First-principles data

With DD-RSH-CAM, we obtain for Cl in an interstitial position (Cl(i)) in ordered Ga0.75Al0.25P in #215 (chemically ordered alloy) a distance between Cl and its nearest neighbor P in the +1 charge state of 2.08 angstrom and a distance between Cl and its nearest neighbor Al in the -1 charge state of 2.24 angstrom.